[r²SCAN] ZrB₂ in No. 191, Nb_Zr defect, chemical-potential range limited by precipitation of the pure elements or by vacancies forming spontaneously, without other compounds as competing phases (remark: not checked against measurements; may not be converged with the cell's size): dissolution energy of Nb from bulk Nb (Zr-rich) = 0.90 eV, dissolution energy of Nb from bulk Nb (B-rich) = -2.30 eV
[ωB97M-V//ωB97X-D3(BJ)] gaseous GeH3(hmds), name: (bis(trimethylsilyl)amino)germane (remark: not checked against measurements; the ion is at best metastable): adiabatic electron affinity = -0.49 eV, anion VDE = 1.70 eV
[HSE06 on r2SCAN+rVV10 geometries] layered hexagonal phase of AlN with hafnium on 6.25% of the cation sites and a compensating cation-vacancy concentration of 2.08% of those sites, constrained to stay flat, in-plane cell vectors of the wurtzite phase's (0001) plane scaled by -1% biaxial strain, one special quasi-random Al₄₄Hf₃N₄₈ cell (remark: not checked against measurements): relative energy (wurtzite film = 0) = 421.0 meV per formula unit
[RPBE//r2SCAN+rVV10] hydroxylated α-cristobalite SiO₂(101) (single silanols, 4.9 OH/nm²), reaction O-SnMe3* + NH3 → O-SnMe2(NH2)* + CH4 (co-reactant's ligand exchange; following O-H* + SnMe4 → O-SnMe3* + CH4; the grafted Sn is bonded to one O of the surface), cell area 1.63 nm² (remark: r2SCAN+rVV10 missed its lab check on barriers; a higher saddle may lie on the way): barrier height ΔE‡ referenced to the adsorbed reactant state = 1.90 eV, energy of the transition state with respect to the infinitely separated reactants = 1.59 eV, reverse energy barrier, maximum climb from a local minimum to a saddle point = 2.09 eV
[PBEsol on HSE06 geometries] monoclinic ZrO2 in P21/c, Hf on Zr's site next to Ti on Zr's site, charge -1, spin 1/2, about C1 symmetry, nucleus: Zr with 7 O at 2.06 to 2.29 Å, 3.43 Å from the atom with the most spin: Voronoi spin population of the atom = 0.009 electrons
[LAK on r2SCAN geometries] amorphous In-Ga-Zn oxide (In:Ga:Zn = 1:1:2), O atom (bonded to 3 In and 1 Zn; 3.08 Å from the defect) at an O vacancy (charge +2; the missing O was bonded to 4 In; nearest metals In at 2.3 Å, In at 2.4 Å, In at 2.4 Å, Zn at 2.8 Å and In at 3.3 Å) (remark: such values missed their lab check; a learned potential made the glass; includes a lasting rearrangement of the glass): ¹⁷O NMR quadrupolar coupling parameter C_Q = 2.67 MHz
[harmonic transition-state theory on r2SCAN+rVV10//rev-vdW-DF2] reaction Ru(EtCp)2* + H* → Ru(EtCp)* + EtCpH* on Ru(10-15) precovered with 11.8 H per nm², 1.69 nm² cell, EtCpH: 1-ethylcyclopentadiene (remark: the same calculation in rev-vdW-DF2 missed its lab check on clean surfaces' barriers; an adsorbate's ring lies on the surface, and has nearly left its metal; an adsorbed state may be short-lived; the barrier may be too low, as DFT didn't follow the whole path; DFT didn't follow the whole path; may be too fast, as any rise to the separated fragments isn't counted): 200 °C forward rate constant per site at unit coverages, log10(k/s⁻¹) = 1.2, 300 °C forward rate constant per site at unit coverages, log10(k/s⁻¹) = 3.4, 400 °C forward rate constant per site at unit coverages, log10(k/s⁻¹) = 4.9
[HISS] O-site Cl dopant in amorphous InGaZnO (In/Ga/Zn = 3/1/1), O position with first-shell In at 2.06, 2.06, 2.17 Å in the undefected host, E_F at the CB minimum, (1/2)Cl₂ and (1/2)O₂ as energy references (remark: a learned potential made the glass; not checked against measurements; one site in one model): charged-state formation energy (q = +1) = 0.84 eV
[r2SCAN+rVV10] amorphous As2Se3, one H2 molecule, at one cell's bottleneck, centred 1.98 Å from the nearest atom of the undisturbed glass, closest contact H to Se 2.56 Å, at the transition state (remark: a learned potential made the glass): harmonic vibrational frequency of the guest's highest mode with the glass atoms frozen = 4300 1/cm, 2nd largest harmonic wavenumber of the guest species with the host immobilized = 640 1/cm, ω_harm of the guest (3rd highest mode, fixed host) = 420 1/cm, 4th highest harmonic normal-mode frequency of the gas species with the glass network fixed = 320 1/cm, 5th highest harmonic normal-mode frequency of the gas species with the glass network fixed = 270 1/cm
[RPBE//rev-vdW-DF2] the reaction CHCHCCHCHCHCO* → CHCHCHCCHCH* + CO* on Rh(100): activation barrier relative to the adsorbed reactant = 0.65 eV
[r2SCAN-D4/SMD//B3LYP-D4 with no outer waters] aqueous conversion of [Sn(NO3)2(H2O)2] (roughly pentagonal pyramidal, singlet, ligand bound by 4 O) to [Sn(NO3)2(H2O)] (seesaw, singlet, ligand bound by 3 O), balanced by liquid water; ligand, in any protonation state: nitrate (remark: not checked against measurements): standard Gibbs free energy change at 25 °C = -1.9 kJ/mol
[r²SCAN] amorphous In-Ga-O with In:Ga = 1:5, Ga atom (neighbours O at 1.89, 1.92, 1.97, 1.99 and 2.25 Å; nearest metal Ga at 2.76 Å; 1.4 Å from the defect) at an O vacancy with one H 3.3 Å away (charge 0; as H on metal; the missing O was bonded to 3 Ga; the metals nearest to the vacant site are Ga at 1.4 Å, Ga at 1.8 Å, Ga at 2.2 Å, Ga at 3.2 Å and Ga at 3.6 Å) (remark: a learned potential made the glass; this form is never the stable one in HSE06): s-orbital spin population in the atom's PAW sphere = 0.022 electrons, p contribution to the atom's net spin in its projector augmented-wave (PAW) sphere = 0.035 electrons, local d spin magnetization in the PAW sphere = 0.018 electrons
[LAK on r2SCAN geometries] amorphous indium gallium zinc oxide with an atomic ratio of In:Ga:Zn = 3:2:1, In atom (bonded to 5 O; 3.32 Å from the defect) at interstitial H (charge -1; as H on metal; nearest metals Zn at 1.7 Å, Zn at 1.8 Å, Ga at 3.1 Å, Zn at 3.1 Å and Ga at 3.2 Å) (remark: such values missed their lab check, which had only other elements; a learned potential made the glass; usually not the lowest form at this charge): indium-115 quadrupolar coupling C_Q = 169 MHz
[GGA-PBEsol] InAs(110), clean surface, band of the antisymmetric N-C stretch of CH3 bonded to N (one mode per cell) at the reacting site after the step SiMe3(NMe2) → SiMe3* + NMe2*, 1.6 nm² surface cell (remark: the product may have lower forms): harmonic frequency ω = 1200 1/cm
[LAK on r2SCAN geometries] amorphous In-Zn-O with In:Zn = 2:1, O atom (bonded to 2 In and 2 Zn; 3.16 Å from the defect) at interstitial H (charge -1; as H on metal; nearest metals Zn at 1.7 Å, In at 1.9 Å, In at 2.7 Å, In at 3.1 Å and In at 3.2 Å) (remark: such values missed their lab check; a learned potential made the glass; usually not the lowest form at this charge; the sign means little, as η is near 1): ¹⁷O NMR quadrupolar coupling parameter C_Q = 1.94 MHz
[r2SCAN ΔSCF on r2SCAN+rVV10 geometries] clean (001)-oriented monoclinic HfO₂ surface, F atom (bonded to W, and to Hf of the surface; F-W 1.96 Å, F-surface Hf 2.36 Å) of intact adsorbed WF6, adsorbed at a surface density of 0.95 × 10¹⁴ per cm² (remark: its lab check passed, but had no case like this; the surface is metastable, as it has a lower form; at best metastable, as a reacted form is lower; a bond of the surface opens): F 1s core-level binding energy (CLBE, from the surface's pre-adsorption vacuum level, aligned to one measured peak) = 691.72 eV